Computed values

At the transition-state theory on r2SCAN+rVV10 level, the reaction Mo(NMe2)4 → Mo(NMe2)3* + NMe2* (Mo(NMe2)4 = tetrakis(dimethylamido)molybdenum) on amorphous HfO2 with 6.7 OH per nm² (1.19 nm² cell, gas at 10 Pa) (remark: this method missed its lab check on sticking probabilities; a lower path may exist; a spin crossing wasn't calculated; a structure isn't fully relaxed; crowded by its periodic images; one patch of a glass that a learned potential made; other bonds change too; the path was followed in a higher electronic state; with estimated vibrations) shows a log10 of the forward prefactor in s⁻¹ at 250 °C, with the adsorbed state as the initial state of 13.2 and a log10 k_fwd (k_fwd in s⁻¹, adsorbed reactant) at 250 °C of -0.4.